Sn2SbS2I3 [Cmcm], +1% biaxial strain in the (010) plane; rev-vdW-DF2; longest S bond length in the first coordination shell: 2.843 Å; strain perpendicular to the (010) plane: -0.823 %
InSbPAs [Pmm2]; HSE06+SOC; computed band-gap energy: 0.00 eV
Ni12AsP2 [Pm]; PBE; average volume per atom: 11.4 Å³ per atom
TiMo2Si6 [C222], +4.5% shear strain between [010] and [001]; PBEsol; average DOS within approximately ±0.2 eV of the Fermi level: 0.396 states/eV per atom; strain energy: 12.35 meV per atom; tangential stress: 6.460 GPa